Calculated properties

[GGA-PBEsol] Mo3Al8 [C2/m], (100) surface, 4.5 Å film: density of electronic states g(E) within roughly 0.2 eV on either side of the Fermi level = 0.621 states/eV per atom
[HSE] Ba2AgCu [R3m], (11-20) surface, 4.6 Å film: density of electronic states g(E) within roughly 0.2 eV on either side of the Fermi level = 0.461 states/eV per atom